DFT results

We ran r²SCAN with semicore states on an O atom (bonded to 2 In, 1 Ga and 1 Zn at 1.94 to 2.30 Å) in amorphous In-Ga-Zn oxide (In:Ga:Zn = 4:1:1) (defect-free, quenched sample 7) (remark: such values missed their lab check; a learned potential made the glass) and found that its nuclear quadrupole coupling constant C_Q of ¹⁷O is 2.92 MHz.
When an O atom (bonded to 1 Ga and 2 Zn; 3.68 Å from the defect) at an O vacancy (charge 0; the missing O was bonded to 1 Ga and 3 Zn; nearest metals Zn at 1.4 Å, Ga at 1.7 Å, Zn at 2.5 Å, Zn at 2.7 Å and Zn at 2.8 Å) in Ga-Zn-O in the amorphous phase (Ga:Zn at. ratio 1:2) is calculated with HSE06 on r²SCAN geometries (remark: such values missed their lab check; a learned potential made the glass), the nuclear quadrupole coupling constant C_Q of ¹⁷O is 4.81 MHz.
When an O atom (bonded to 4 Ga; 2.47 Å from the defect) at an O vacancy with one H 3.6 Å away (charge -1; as H on metal; the missing O was bonded to 1 In and 2 Ga; the metals nearest to the vacant site are In at 1.5 Å, Ga at 1.7 Å, In at 2.5 Å, Ga at 3.0 Å and Ga at 3.3 Å) in amorphous In-Ga oxide (In:Ga = 1:2) is calculated with LAK on r²SCAN geometries (remark: such values missed their lab check; a learned potential made the glass; metals trap two of the electrons, and in HSE06 such forms are almost never as stable as charge +1), the nuclear quadrupole coupling constant C_Q of ¹⁷O is -3.30 MHz.
We ran LAK on r²SCAN geometries on an O atom (bonded to 2 In and 2 Zn; 2.86 Å from the defect) at an O vacancy holding one H (charge +1; as H on metal; the missing O was bonded to 1 In and 2 Zn; nearest metals Zn at 1.8 Å, Zn at 1.9 Å, In at 2.0 Å, In at 3.2 Å and In at 3.7 Å) in In-Zn-O in the amorphous phase (In:Zn at. ratio 5:1) (remark: such values missed their lab check; a learned potential made the glass) and found that its nuclear quadrupole coupling constant C_Q of ¹⁷O is 2.61 MHz.
When an O atom (bonded to 2 In and 1 Ga at 1.85 to 2.22 Å) in In-Ga-O in the amorphous phase (In:Ga at. ratio 1:1) (melt-quench model no. 7, without defects) is calculated with r²SCAN with semicore states (remark: such values missed their lab check; a learned potential made the glass), the nuclear quadrupole coupling constant C_Q of ¹⁷O is 4.55 MHz.
We ran HSE06 on r²SCAN geometries on an O atom (bonded to 1 In and 3 Zn; 2.88 Å from the defect) at an O vacancy holding one H (charge -1; as H on metal; the missing O was bonded to 2 In and 2 Zn; nearest metals Zn at 1.9 Å, In at 1.9 Å, Zn at 2.4 Å, In at 2.6 Å and Zn at 3.0 Å) in In-Zn-O in the amorphous phase (In:Zn at. ratio 1:2) (remark: such values missed their lab check; a learned potential made the glass; it may ionize in a larger cell; metals trap two of the electrons, and in HSE06 such forms are almost never as stable as charge +1; the sign means little, as η is near 1) and found that its nuclear quadrupole coupling constant C_Q of ¹⁷O is 3.65 MHz.
When an O atom (bonded to 3 In and 1 Zn; 2.74 Å from the defect) at an O vacancy holding two H (charge 0; as two H on metals; the missing O was bonded to 3 In and 1 Ga; nearest metals Ga at 1.8 Å, In at 2.3 Å, In at 2.4 Å, In at 2.5 Å and In at 3.6 Å) in amorphous mixed oxide of indium, gallium and zinc in the atomic proportions 10:1:1 is calculated with HSE06 on r²SCAN geometries (remark: such values missed their lab check; a learned potential made the glass; includes a lasting rearrangement of the glass; the sign means little, as η is near 1), the nuclear quadrupole coupling constant C_Q of ¹⁷O is 1.43 MHz.
We ran LAK on r²SCAN geometries on an O atom (bonded to 2 In and 1 Ga; 3.21 Å from the defect) at an O vacancy (charge +2; the missing O was bonded to 1 In and 2 Ga; nearest metals Ga at 2.1 Å, In at 2.2 Å, Ga at 2.6 Å, Ga at 2.8 Å and In at 3.6 Å) in In-Ga-O in the amorphous phase (In:Ga at. ratio 2:1) (remark: such values missed their lab check; a learned potential made the glass; includes a lasting rearrangement of the glass; the sign means little, as η is near 1) and found that its nuclear quadrupole coupling constant C_Q of ¹⁷O is -4.75 MHz.
We ran LAK on r²SCAN geometries on an O atom (bonded to 4 In; 3.14 Å from the defect) at interstitial H (charge -1; as H on metal; nearest metals In at 1.8 Å, In at 2.1 Å, In at 2.3 Å, In at 2.8 Å and In at 3.5 Å) in In-Ga-O in the amorphous phase (In:Ga at. ratio 3:1) (remark: such values missed their lab check; a learned potential made the glass; usually not the lowest form at this charge) and found that its nuclear quadrupole coupling constant C_Q of ¹⁷O is 3.05 MHz.
When an O atom (bonded to 3 Ga at 1.85 to 2.07 Å) in amorphous Ga-Zn oxide (Ga:Zn = 5:1) (defect-free, quenched sample 6) is calculated with r²SCAN with semicore states (remark: such values missed their lab check; a learned potential made the glass), the nuclear quadrupole coupling constant C_Q of ¹⁷O is 5.13 MHz.
When an O atom (bonded to 2 In and 1 Ga; to 2 In, 1 Ga and 1 Zn without the defect; 2.74 Å from the defect) at an O vacancy (charge 0; the missing O was bonded to 1 Ga and 2 Zn; nearest metals Ga at 1.4 Å, Zn at 1.5 Å, Zn at 2.1 Å, Zn at 3.1 Å and In at 3.5 Å) in amorphous mixed oxide of indium, gallium and zinc in the atomic proportions 2:1:3 is calculated with LAK on r²SCAN geometries (remark: such values missed their lab check; a learned potential made the glass), the nuclear quadrupole coupling constant C_Q of ¹⁷O is 4.12 MHz.
We ran HSE06 on r²SCAN geometries on an O atom (bonded to 3 In and 1 Ga; 2.83 Å from the defect) at interstitial H (charge -1; as H on metal; nearest metals In at 1.8 Å, In at 1.9 Å, In at 2.8 Å, Ga at 3.1 Å and In at 3.5 Å) in amorphous In-Ga-Zn oxide (In:Ga:Zn = 5:1:6) (remark: such values missed their lab check; a learned potential made the glass; usually not the lowest form at this charge; includes a lasting rearrangement of the glass) and found that its nuclear quadrupole coupling constant C_Q of ¹⁷O is -1.66 MHz.